Computed values

crystal	symmetry	functional	modulus of rigidity (G) [GPa]	elastic modulus [GPa]
Ni2Ba2I	R-3m	DFT-r2SCAN	18	46